DFT results

- SrPd<sub>3</sub>P<sub>2</sub> [No. 12]: r²SCAN average Bader volume per Sr atom 17.5 Å³, average Bader volume per Pd atom 17.2 Å³, average Bader volume per P atom 17.7 Å³
- Pd<sub>9</sub>InGa<sub>2</sub> [No. 123]: r²SCAN plasma energy 4.64 eV, v<sub>F</sub>,rms 3.99 ×10⁵ m/s, ρ·λ 10.8 ×10⁻¹⁶ Ω m², plasma frequency along the direction where it is lowest 4.35 eV, plasma frequency along the direction where it is highest 4.78 eV, ρλ product along the best axis 10.3 ×10⁻¹⁶ Ω m²
- Hf<sub>9</sub>TiIn<sub>2</sub> [No. 123]: r²SCAN average Bader volume per Hf atom 21.0 Å³, average Bader volume per Ti atom 14.8 Å³, average Bader volume per In atom 26.6 Å³
- Hf<sub>2</sub>FeCoPt<sub>2</sub>Al<sub>2</sub> [No. 115]: r²SCAN V/N 15 Å^3/atom
- AcSnSbO<sub>6</sub> [No. 163]: r²SCAN calculated min. direct gap (incl. SOC) 3.76 eV
- BaYb<sub>6</sub>Si<sub>7</sub>O<sub>24</sub> [No. 11]: r²SCAN electron effective mass along [001] 40 m0
- Hf<sub>2</sub>Cr<sub>3</sub>Si<sub>4</sub> [No. 14]: r²SCAN nearest-neighbour bond length d(Cr–Si) 2.40 Å, nearest-neighbour bond length d(Hf–Si) 2.65 Å
- La<sub>3</sub>Ir<sub>4</sub>Sn<sub>4</sub> [No. 217]: r²SCAN μ<sub>0M</sub> 0.044 T, DOS spin polarization at E<sub>F</sub> 78 %
- Sr<sub>3</sub>Pd<sub>4</sub>Ga<sub>2</sub> [No. 12]: r²SCAN incompressibility 62 GPa
- Na<sub>3</sub>Cr(BO<sub>3</sub>)(PO<sub>4</sub>) [No. 11]: r²SCAN+U shifted to the HSE06 gap RI (long-wavelength limit) 1.63, high-frequency dielectric constant ε<sub>∞</sub> 2.67, 589 nm refractive index 1.65, Δn(λ → ∞) 0.089, birefringence at 589 nm 0.096, ν<sub>d</sub> 50
- Y<sub>8</sub>Mg<sub>2</sub>In [No. 12]: r²SCAN single-crystal elastic constant C11 105 GPa, single-crystal elastic constant C12 20.7 GPa, single-crystal elastic constant C13 13.8 GPa, single-crystal elastic constant C22 86.3 GPa, single-crystal elastic constant C23 20.7 GPa, single-crystal elastic constant C33 96.7 GPa
- Ba<sub>5</sub>Au<sub>2</sub>O<sub>2</sub> [No. 12]: r²SCAN+rVV10 Re(ε) at 633 nm -2.7, ε″(633 nm) 5.2
- MgZn<sub>7</sub>O<sub>8</sub> [No. 156]: r²SCAN conduction-band density-of-states effective mass 0.23 m0, conduction band effective density of states N<sub>c</sub> at room temperature 2.7e+18 cm^-3, splitting between the lowest and second-lowest conduction bands 4.42 eV, hole effective mass m<sub>p</sub>* 2.0 m0, density of states effective mass of holes 3.2 m0, effective DOS N<sub>v</sub> (T = 300 K) 1.4e+20 cm^-3
- RuPt2 [I4/mmm]: r²SCAN average Bader volume per Ru atom 12.9 Å³, average Bader volume per Pt atom 15.6 Å³
- La2Cu3Ga4Ge [P-4m2]: r²SCAN V/N 19 Å^3/atom
- CdRh<sub>2</sub>O<sub>4</sub> [No. 227]: r²SCAN conduction-band effective mass 0.59 m0
- Y6ZnAl5 [Cmmm]: r²SCAN V/N 23 Å^3/atom
- KPuO(PO<sub>4</sub>) [No. 15]: r²SCAN+U V/N 15 Å^3/atom
- C<sub>18</sub>H<sub>9</sub>Cl<sub>3</sub>FeI<sub>2</sub> [No. 2]: r²SCAN+rVV10 distance to the convex hull 361 meV atom⁻¹, cohesive energy E<sub>c</sub> 5.07 eV/atom, density 2.40 g cm⁻³, spin-orbit-corrected formation energy per atom 0.134 eV/atom
- SrAgAl3 [Cmcm]: r²SCAN nearest-neighbour bond length d(Ag–Al) 2.63 Å, nearest-neighbour bond length d(Sr–Al) 3.30 Å
- C<sub>7</sub>H<sub>7</sub>KO<sub>6</sub>S [No. 2]: r²SCAN+rVV10 calculated minimum direct band gap 3.58 eV
- Mg2SnGeP4 [I-4]: r²SCAN in-plane (ab) hole effective mass 0.68 m0, c-axis hole effective mass 0.52 m0
- Cs<sub>2</sub>PuI<sub>5</sub>Cl [No. 107]: r²SCAN+rVV10 Pu spin moment magnitude (with SOC) 3.84 μ_B, total spin mag. moment incl. SO coupling 3.92 μB per formula unit
- Tl2TcCl2F4 [C2/m]: r²SCAN energy separation to the next valence band of the same spin 0.07 eV